CuNi₂Co in P4/mmm, tetragonal
functional: r2SCAN
formation energy: 0.07 eV atom⁻¹

CaAs₂O₆ in P3̄1m, trigonal
functional: HSE06
formation energy: -1.83 eV atom⁻¹

KNaAl2Te4 in P4/mcc
functional: r²SCAN+rVV10
formation energy: -0.88 eV atom⁻¹

TiSBr in Pmmn, orthorhombic
functional: r²SCAN+rVV10
formation energy: -1.55 eV atom⁻¹